DFT results

formula  space group  method  optical dielectric constant calculated with r2SCAN  expt.
hexagonal NaSnF$_3$  P6$_3$mc  DFT (r2SCAN)  2.38  -
ZrO2  P42/nmc  DFT (r2SCAN)  5.07  electronic permittivity = 4.9 (tetragonal, average over directions)
Cs2ZnF4  I4/mmm  DFT (r2SCAN)  2.43  -
orthorhombic ZnTiN$_2$  Pna2$_1$  DFT (r2SCAN)  7.27  -
rhombohedral NaHgF$_3$  R3c  DFT (r2SCAN)  2.67  -
trigonal LiAl(TeO$_3$)$_2$  P3m1  DFT (r2SCAN)  3.54  -
monoclinic CaAl$_2$SiO$_6$  P2$_1$/c  DFT (r2SCAN)  2.98  -
rhombohedral LiHF$_2$  R$\bar{3}$m  DFT (r2SCAN)  1.89  -
tetragonal Sr$_2$GaTaO$_6$  I4/m  DFT (r2SCAN)  4.17  -
RbH  Cmcm  DFT (r2SCAN)  2.86  -
tetragonal Na$_2$LiGa$_3$Te$_6$  I$\bar{4}$2d  DFT (r2SCAN)  6.22  -
S2Br2  Aea2  DFT (r2SCAN)  4.62  -
LiBi2SbO6  P21/c  DFT (r2SCAN)  5.38  -
orthorhombic Na$_3$AgS$_2$  Ibam  DFT (r2SCAN)  3.81  -
tetragonal Sr$_2$ZnO$_2$Br$_2$  I4/mmm  DFT (r2SCAN)  3.81  -
rhombohedral Rb(AsF$_3$)(BF$_4$)  R3  DFT (r2SCAN)  1.92  -
beta-Mg$_2$Si  -  DFT (r2SCAN)  12.73  electronic permittivity = 13.3
Li2YReO6  R3  DFT (r2SCAN)  4.80  -
tetragonal KI$_3$O$_8$  P$\bar{4}$2$_1$m  DFT (r2SCAN)  3.25  -
orthorhombic CsKCu$_2$O$_2$  Amm2  DFT (r2SCAN)  3.81  -
monoclinic KI$_5$O$_{12}$  C2  DFT (r2SCAN)  3.88  -
trigonal NaSrLaF$_6$  P3  DFT (r2SCAN)  2.34  -
antifluorite Rb$_2$O  -  DFT (r2SCAN)  3.25  -
Sb2TeS2  P21/c  DFT (r2SCAN)  10.95  -